a ScNi$_{2}$Ga/GaP(100) Schottky contact was studied in r²SCAN, where its interfacial energy γ equals 0.24 J m⁻². a LaRu$_{2}$/diamond(100) Schottky contact was studied in r2SCAN with HSE06 band edges (remark: this method failed its lab check), where its n-type Schottky barrier equals 3.93 eV and its p-type Schottky barrier equals 1.36 eV. Within r²SCAN, amorphous Ta$_{0.7}$La$_{0.3}$O$_{2.2}$/4H-SiC (remark: a learned potential made the glass) is found to have a dielectric film density of 7.265 g/cm^3 and a relative permittivity of the insulating film at optical frequencies of 4.108. CoNi on amorphous SiO2 was studied in r2SCAN with HSE06 band edges (remark: a learned potential made the glass; doubtful), where its p-type Schottky barrier equals 4.981 eV. Within r²SCAN, the amorphous HfSiO$_{4}$/crystalline Nb$_{3}$Ta interface, with 7 O/nm² at the interface (remark: a learned potential made the glass) is found to have a separated-electrode WF of 4.757 eV and an unrelaxed work of adhesion of 1.399 J m⁻². 1L-MoTe$_{2}$ in contact with Tl(10-10) was studied in r2SCAN+rVV10 with HSE06 band edges (remark: this method failed a lab check: a barrier's change between two contacts, against spectra), where its n-type Schottky barrier equals 0.345 eV and its p-type Schottky barrier equals 1.031 eV. Within r2SCAN+rVV10, a PtSe$_{2}$/ZnPS$_{3}$ heterobilayer is found to have a binding energy E$_{b}$ of 14.30 meV/Å², an interlayer spacing of 3.477 angstrom and an interface dipole (ID) of 0.125 eV. substitutional Se on the Ge site at the GaAs/Ge(001) interface (1.55×10¹⁴/cm²) was studied in r²SCAN, where its E$_{seg}$ (from bulk Ge) equals -0.37 eV and its change in the band discontinuities (GaAs minus germanium) equals 0.37 eV. Within r2SCAN+rVV10, a film of NiAl(110) on LaZn(100) is found to have a work of separation of 2.56 J m⁻², a smallest cross-interface atomic separation of 2.36 angstrom and a work function of the film minus that of the substrate of 0.76 eV. the CaO(100)/SrTiO$_{3}$(100) interface was studied in r2SCAN+rVV10 with HSE06 band edges, where its valence-band edge of the film above that of the substrate equals -0.73 eV and its conduction-band edge of the film above that of the substrate equals 1.25 eV. a film of TaIr$_{3}$(100) on SnO(001) was studied in r2SCAN+rVV10 (remark: this method failed a lab check: work of separation), where its work of separation equals 2.40 J m⁻². Within r2SCAN with HSE06 band edges, PtGa2 on 4H-SiC(000-1) (remark: this method failed its lab check) is found to have an n-type Schottky barrier of 1.32 eV and a p-type Schottky barrier of 1.82 eV.